First-principles data

ZrHfO4 (Pc, #7), aluminum–carbon complex (Al(Zr)–C(O)), polar orthorhombic phase, Hf and Zr in alternate (001) planes, charge 0, spin 1/2, on the O site with 1 Hf and 2 Zr at a mean 2.11 Å, about C1 symmetry | DD-PBE0 on HSE06 geometries | integrated spin density summed over all Al sites 0.01 electrons | integrated spin density summed over all C sites 0.75 electrons | integrated spin density summed over all Hf sites 0.01 electrons | integrated spin density summed over all O sites 0.20 electrons | integrated spin density summed over all Zr sites 0.02 electrons
2H-AlN, calcium–zirconium complex (Ca(Al)–Zr(Al)), charge -1, spin 1/2, about Cs symmetry | PBEsol on HSE06 geometries | integrated spin density summed over all Al sites 0.23 electrons | integrated spin density summed over all Ca sites 0.04 electrons | integrated spin density summed over all N sites 0.29 electrons | integrated spin density summed over all Zr sites 0.44 electrons
corundum (Al2O3), gallium–lanthanum complex (Ga(Al)–La(Al)), charge +2, spin 1, about C1 symmetry | PBEsol on HSE06 geometries | integrated spin density summed over all Al sites -0.01 electrons | integrated spin density summed over all Ga sites 0.00 electrons | integrated spin density summed over all La sites 0.06 electrons | integrated spin density summed over all O sites 1.95 electrons
bixbyite In2O3, aluminum–aluminum complex (Al(In)–Al(In)), charge +1, spin 1/2, on the In site with 6 O at a mean 2.18 Å and the In site with 6 O at a mean 2.19 Å, about C1 symmetry | DD-PBE0 on HSE06 geometries | integrated spin density summed over all Al sites -0.01 electrons | integrated spin density summed over all In sites -0.01 electrons | integrated spin density summed over all O sites 1.03 electrons
monoclinic ZrO2 (P21/c), Al on Zr's site next to Cl on O's site, charge +1, spin 1/2, on the O site with 3 Zr at a mean 2.09 Å, about C1 symmetry | HSE06 (remark: this charge is never the stable one) | integrated spin density summed over all Al sites 0.00 electrons | integrated spin density summed over all Cl sites 0.05 electrons | integrated spin density summed over all O sites 0.98 electrons | integrated spin density summed over all Zr sites -0.03 electrons
rutile GeO2, aluminum–gallium complex (Al(Ge)–Ga(Ge)), charge 0, spin 1, about Cs symmetry | DD-PBE0 on HSE06 geometries | integrated spin density summed over all Al sites -0.01 electrons | integrated spin density summed over all Ga sites -0.01 electrons | integrated spin density summed over all Ge sites -0.03 electrons | integrated spin density summed over all O sites 2.05 electrons